First-principles data

tetragonal Hf₃NbO₈ (I-42m, tetragonal); DFT (PBE) (remark: doubtful); electronic density of states near the Fermi level (within about 0.4 eV): 0.338 states/eV per atom
Co3NiSi8 (Pmmm), neutral Si vacancy (next to 3 Co, 1 Ni and 6 Si), 24-atom cell; r2SCAN meta-GGA; electronic density of states near the Fermi level (within about 0.4 eV): 0.310 states/eV per atom
rhombohedral LaCo₂Ge (R-3m, rhombohedral); r2SCAN meta-GGA; electronic density of states near the Fermi level (within about 0.4 eV): 0.847 states/eV per atom
tetragonal RhCuAl₄ (I422, tetragonal), Al_Cu[0] defect, supercell of 24 atoms; DFT (PBE); electronic density of states near the Fermi level (within about 0.4 eV): 0.426 states/eV per atom
cubic MgCu₄Sn (F-43m, cubic); LAK; electronic density of states near the Fermi level (within about 0.4 eV): 0.174 states/eV per atom
orthorhombic LaAu (Cmcm, orthorhombic), Cu_Au defect, (001)-oriented, in-plane biaxial strain of -0.5%, 1 of 12 sites doped; DFT (PBEsol); electronic density of states near the Fermi level (within about 0.4 eV): 0.850 states/eV per atom
In2PSb (R3m); MS2; electronic density of states near the Fermi level (within about 0.4 eV): 0.047 states/eV per atom
trigonal La₂Ni₂Pd₂Zn₃Ge₃ (P-3m1, trigonal); DFT (PBEsol); electronic density of states near the Fermi level (within about 0.4 eV): 0.492 states/eV per atom; formation energy referenced to the P6/mmm phases of La₂Pd₄Zn₃Ge₃ and La₂Ni₄Zn₃Ge₃: 20.93 meV per atom